the gas-phase dissociative ionization e⁻ + iPrCpH → C8H11⁺ (SMILES C[C](C)C1=CC=CC1) + H + 2 e⁻ (parent molecule: 1-isopropylcyclopentadiene) was studied in r2SCAN-D4//ωB97X-D3(BJ), where its 0 K thermochemical threshold energy equals 9.28 eV.
[InCl(OH)(H2O)4]⁺(aq) (S = 0 state in an octahedral environment) was studied in ωB97M-V/SMD//B3LYP-D4 with no outer waters, where its intrinsic atomic orbital partial charge on indium equals 1.51 e, its IAO partial charge on coordinated Cl equals -0.53 e, its average IAO charge per water ligand equals 0.16 e, its IAO fragment charge of the hydroxido ligand equals -0.62 e and its intrinsic atomic orbital (IAO) charge of the most positive hydrogen equals 0.438 e.
Within rev-vdW-DF2, the reaction Ru(C6H6)(chd)* + O* → Ru(cyclo[CCHCHCHCHCH])(chd)* + OH* on Ru(0001) precovered with 5.0 O per nm² (1.59 nm² cell, chd: 1,3-cyclohexadiene) (remark: this method missed its lab check on clean surfaces' barriers; the barrier may be too high, as the path starts above the reactants' lowest state; a lower path, on which other bonds change too, may exist) is found to have an activation energy relative to the separately adsorbed reactants of 1.72 eV.
Ni(MeCp)2 adsorbed on bare Cu(111) (associative (non-dissociative) adsorption at 1.14 nm⁻²) was studied in rev-vdW-DF2, where its closest bonding distance of adsorbate C to surface Cu equals 2.45 angstrom.
Within BEEF-vdW on rev-vdW-DF2 geometries, an ordered monolayer of the sulfonic acid C10H5F17O3S (R-SO3H → RSO3* + H*, R = 1H,1H,2H,2H-perfluorodecyl, H* on a surface anion) on pristine Cu2O(111) (1-molecule cell, 1.61 molecules/nm²) (remark: this kind of calculation missed its lab check; such changes were mostly too negative; a non-stoichiometric surface may be more stable; includes a rearrangement of the surface) is found to have a WF shift vs. uncoated substrate (flat-band vacuum-level step) of 0.29 eV.
the gas-phase dissociative electron attachment e⁻ + CCl2BrI → CClBrI⁻ + Cl was studied in r2SCAN-D4//ωB97X-D3(BJ) (remark: not checked against measurements), where its 0 K thermochemical threshold energy equals 0.46 eV.
Within r2SCAN with HSE06 band edges, Sc on Mg's site in rutile MgF2 (P42/mnm) (remark: such peaks were too low in GaN; this method missed its lab check on levels) is found to have a peak photon energy emitted if hole capture by the 0 charge state is radiative of 5.85 eV.
Within B3LYP-D4/C-PCM, the first transition state (TS1) for aqueous Si-O scission in the SiO2 model cluster Si(OH)2F-OSiH3 by H3PO4 in the presence of H3O⁺ (3 further explicit waters, etchant at 1 mol/L, its parts already together, associative path; at this point: Si-O forms) is found to have a Si–O distance to the leaving group of 1.621 angstrom, a modulus of the imaginary frequency ωi of 133 cm^-1, a Si-O distance (forming bond) of 2.240 angstrom and a ∠(incoming group···central atom–leaving group) of 82 °.